Calculated properties

Formula; Space group; Case; Method; Remark; Result
CuAl8; I4/mmm; -; DFT-r2SCAN; -; "mean density of states in a window of roughly ±0.2 eV centred on E_F 0.299 states/eV per atom; shear modulus (VRH average) 53.27 GPa; VRH-averaged elastic modulus E 135.5 GPa; elastic stiffness constant C11 176.3 GPa; elastic stiffness constant C12 62.31 GPa; elastic stiffness constant C13 61.24 GPa"
Co2Y4Mg3; P2/m; +0.75% uniaxial strain along [100]; DFT-r2SCAN; -; "mean density of states in a window of roughly ±0.2 eV centred on E_F 0.780 states/eV per atom; total energy per atom referenced to zero strain 0.106 meV per atom; uniaxial stress (tension positive) 0.253 GPa"
Ti6Sc2N; Fm-3m; -; optB86b-vdW; -; mean density of states in a window of roughly ±0.2 eV centred on E_F 1.273 states/eV per atom
CdTa2; Fmmm; -; DFT-HSE06; -; "mean density of states in a window of roughly ±0.2 eV centred on E_F 0.400 states/eV per atom; avg. Fermi velocity v_F 6.815 10⁵ m/s"
Mg3TiZr2; P4/mmm; -; HSE12s; -; mean density of states in a window of roughly ±0.2 eV centred on E_F 0.557 states/eV per atom
CdCu4Ti; F-43m; -; DFT (LDA); -; mean density of states in a window of roughly ±0.2 eV centred on E_F 0.334 states/eV per atom
Co4VHf3; P4/mmm; +2% biaxial strain in the (001) plane, other dimensions held; DFT-HSE06; -; "mean density of states in a window of roughly ±0.2 eV centred on E_F 0.285 states/eV per atom; spin polarisation in the vicinity of the Fermi level 55.29 %; largest on-site spin moment 1.699 Bohr magnetons"
Pd3Ir; Pm-3m; -; MS2; doubtful; "mean density of states in a window of roughly ±0.2 eV centred on E_F 1.229 states/eV per atom; avg. Fermi velocity v_F 3.436 10⁵ m/s"
In4AuAgYb2; Amm2; -1.5% uniaxial strain along [010]; DFT-PBEsol; doubtful: the average over energy may be far from the value at the Fermi level itself, and can even change the other way; mean density of states in a window of roughly ±0.2 eV centred on E_F 2.073 states/eV per atom
Hf2TeSe; P-6m2; -; DFT (LDA); -; "mean density of states in a window of roughly ±0.2 eV centred on E_F 0.327 states/eV per atom; avg. Fermi velocity v_F 4.060 10⁵ m/s"
Ga2CuAu4Mn; P4/mmm; on the lattice of MnRh4CuGa2; DFT-PBEsol; -; "mean density of states in a window of roughly ±0.2 eV centred on E_F 0.365 states/eV per atom; spin polarisation in the vicinity of the Fermi level -21.21 %; largest on-site spin moment 3.296 Bohr magnetons; M_orb for the most magnetic atomic species -0.049 Bohr magnetons"
Ir3Hf2Y2; R-3m; -; DFT (LDA); -; mean density of states in a window of roughly ±0.2 eV centred on E_F 0.417 states/eV per atom
Bi3PtNi; P21/m; at 2 GPa; HISS+SOC; -; mean density of states in a window of roughly ±0.2 eV centred on E_F 0.403 states/eV per atom
RuCo4Cu3; Cm; on the lattice of Rh3Co4Ru; DFT-HSE06; -; "mean density of states in a window of roughly ±0.2 eV centred on E_F 0.288 states/eV per atom; spin polarisation in the vicinity of the Fermi level -0.23 %; largest on-site spin moment 2.252 Bohr magnetons"
GaTa2C; P63/mmc; at 15 GPa; HSEsol; -; mean density of states in a window of roughly ±0.2 eV centred on E_F 0.272 states/eV per atom
Mo3W2Ta3; Immm; +1.6% uniaxial strain along [010]; OFR2; -; mean density of states in a window of roughly ±0.2 eV centred on E_F 0.477 states/eV per atom